DFT results

Cu3V (Fm-3m) by r²SCAN => atomic volume 11.9 Å3/atom
Al5AsSb4 (R3m), under uniaxial strain of +3% in the [1-100] direction by HSE => calculated smallest valence-to-conduction band gap at the same k-point 0.901 eV, total energy per atom referenced to zero strain 6.940 meV per atom, uniaxial stress σ (positive in tension) 2.653 GPa